Computed values

## NaNbO3 [R3m], +1.5% biaxial strain in the (0001) plane, other dimensions held
PW91 results
energy relative to the unstrained cell: 5.695 meV/atom
mean in-plane stress, positive in tension: 4.627 GPa